Calculated properties

crystal	symmetry	method	volume [Å³/atom]
tetragonal Sc3OsRuAu	I4/mmm	PBEsol	16.8